Crystal & Symmetry & System & Theory & Remark & Result \\
\hline
ordered Hf$_{0.5}$Zr$_{0.5}$O$_{2}$ & Pc & vacancy–hydrogen defect pair ($\mathrm{V_{Hf}}$–$\mathrm{H_{i}}$), alloy in an ordered configuration & PBE0 & v_Hf can rearrange into a lower defect & binding energy (positive if they attract) (v_Hf(-2) + H_i(+1) → v_Hf–H_i(-1)) 1.73 eV; binding energy (positive if they attract) (v_Hf(-4) + H_i(+1) → v_Hf–H_i(-3)) 2.27 eV \\
zinc-blende indium phosphide & F$\bar{4}$3m & silicon–vacancy defect pair ($\mathrm{Si_{In}}$–$\mathrm{V_{In}}$) & DFT-HSE06 & Si_In–v_In can rearrange into a lower defect; shallow levels aren't counted & lowest stable charge -2 e \\
ZnSe (zinc selenide) & - & interstitial bromine ($\mathrm{Br_{i}}$) diffusion, zinc-blende, q = -1 & DFT-r2SCAN & this method missed its lab check & migration barrier (in all three dimensions) 0.32 eV \\
C3 Ga1 Nb4 & P6$_{3}$/mmc & (10$\bar{1}$1) facet, top layer Nb, then C (out of NbC), Ga (out of NbGa), Nb (out of NbGa), Nb, Nb, C, C, NbC, NbGa, C, Nb (out of NbGa) and Nb & DFT-r2SCAN & - & work function 3.44 eV \\
ordered AlSb$_{0.75}$As$_{0.25}$ & P$\bar{4}$3m & antimony monovacancy, growth conditions giving the lowest defect formation energy & r2SCAN+rVV10 with HSE06 band edges & further charges may be stable & formation energy with Fermi level at valence band top (charge +3) 2.73 eV; formation energy with Fermi level at valence band top (charge +2) 2.77 eV; formation energy with Fermi level at valence band top (charge +1) 2.57 eV; formation energy with Fermi level at valence band top (charge 0) 3.18 eV; formation energy with Fermi level at valence band top (charge -1) 3.66 eV; formation energy with Fermi level at valence band top (charge -2) 5.14 eV \\
TiO$_{2}$ (titanium dioxide) & I4$_{1}$/amd & interstitial tantalum ($\mathrm{Ta_{i}}$) diffusion, anatase, q = +5 & DFT-r2SCAN & In r2SCAN a form with the displaced host atom further from the guest, or the host further rearranged, lies up to 0.3 eV below the lowest compact form & migration barrier (in all three dimensions) 2.26 eV \\
Bi6 O12 Se1 & R$\bar{3}$ & interstitial hydrogen & r2SCAN with HSE06 band edges & further charges may be stable & transition level above valence band (+1/-1) 1.32 eV; transition level below conduction band (+1/-1) 1.70 eV \\
N1 Zr2 & P4$_{2}$/mnm & - & DFT-r2SCAN & - & energy of formation -1.38 eV per atom \\